| Compound | Space group | Theory | Result |
|---|---|---|---|
| MgSn | R-3m | r2SCAN | average partial charge on magnesium by Bader partitioning 1.51 e; average partial charge on tin by Bader partitioning -1.51 e |
| Pd(PO4)(OH) | P-1 | r2SCAN | mean Pd Bader volume 10.8 Å3; mean H Bader volume 1.5 Å3; mean P Bader volume 2.8 Å3; mean O Bader volume 13.7 Å3 |